Calculated properties

HfZrO4 (space group Pc), Sr on Hf's site next to a vacancy of O, polar orthorhombic phase, Hf and Zr in alternate (001) planes, charge -1, spin 1/2, on the O site with 2 Hf and 1 Zr at a mean 2.11 Å, about C1 symmetry, nucleus: Sr with 7 O at 2.33 to 2.89 Å, part of the defect, 3.67 Å from the atom with the most spin by r2SCAN on HSE06 geometries (remark: the isotropic part lacks core polarization) => isotropic ⁸⁷Sr hyperfine coupling a -76.7 MHz, axial ⁸⁷Sr hyperfine coupling b (A∥ = a + 2b) -6.90 MHz
monoclinic HfO2 (space group P21/c), S on O's site next to Sr on Hf's site, charge -1, spin 1/2, on the O site with 3 Hf at a mean 2.08 Å, about C1 symmetry, nucleus: Sr with 6 O at 2.27 to 2.47 Å and 1 S at 2.92 Å, part of the defect, 2.92 Å from the atom with the most spin by r2SCAN on HSE06 geometries (remark: this charge is never the stable one; the isotropic part lacks core polarization) => isotropic ⁸⁷Sr hyperfine coupling a -7.96 MHz, axial ⁸⁷Sr hyperfine coupling b (A∥ = a + 2b) -2.25 MHz
antiferrodistortive TiSrO₃, Cd(Ti) center, charge -1, spin 1/2, about C1 symmetry, nucleus: Sr with 11 O at 2.45 to 2.96 Å, 2.81 Å from the atom with the most spin by PBEsol on HSE06 geometries (remark: this charge is never the stable one; some of the distortion may be the host's own; the isotropic part lacks core polarization) => isotropic ⁸⁷Sr hyperfine coupling a 2.47 MHz, axial ⁸⁷Sr hyperfine coupling b (A∥ = a + 2b) -0.15 MHz